Computed values

crystal	space group	case	theory	remark	result
X2-Y2SiO5	C2/c	+0.5% biaxial strain in the (010) plane	r2SCAN	-	distance from Si to its farthest first-shell neighbor 1.647 Å; out-of-plane strain ε_⊥ for the (010) orientation -0.221 %
hexagonal NbSn2	No. 181	-	TM	-	average DOS within approximately ±0.2 eV of the Fermi level 0.576 states/eV per atom
trigonal GaAlPAs	No. 156	(0001) biaxial strain, ε_∥ = +3%, ε_⊥ = 0	PBEsol+D3(BJ)	-	CBM effective mass 0.09 m_e
tetragonal MnH2	No. 139	P = 10 GPa	rVV10	not the ground state	volume per atom 5.3 A^3/atom
tetragonal Mn3Pt12Cu	No. 123	-	r2SCAN	-	average DOS within approximately ±0.4 eV of the Fermi level 0.730 states/eV per atom; near-E_F spin polarization 4.70 %; VRH shear modulus G 89.14 GPa; Hill Young's modulus E_H 237.0 GPa; elastic tensor component C11 315.9 GPa; elastic tensor component C12 188.3 GPa
TiNi2Al	Fm-3m	-	RPA@PBEsol	doubtful: it includes the strain energy of another functional's geometry	heat of formation -0.60 eV/atom
hexagonal Co3Si	No. 194	-	r2SCAN+rVV10	-	average DOS within approximately ±0.2 eV of the Fermi level 0.896 states/eV per atom
orthorhombic ZrMoSi4C6	No. 25	-	PBEsol	-	average DOS within approximately ±0.4 eV of the Fermi level 0.189 states/eV per atom
tetragonal Ag2LiSbSe4	No. 121	-	PET-OMAD-S+D3(BJ) (machine-learned potential)	without LO-TO splitting	highest phonon wavenumber at q = 0 (without LO–TO splitting) 363 cm⁻¹
RbMg4Sb3	P4/mmm	+1% uniaxial strain along [001], other dimensions held	r2SCAN	-	hole eff. mass (directional harmonic avg.) 0.569 m_e; total energy per atom referenced to zero strain 0.333 meV/atom; uniaxial stress (tension positive) 0.338 GPa
monoclinic C4H21NO6	No. 11	P = 0.5 GPa	TASK	-	CBM effective mass 0.89 m_e
monoclinic Sn6Te5Se	No. 12	-	PBEsol	-	heat of formation -0.31 eV/atom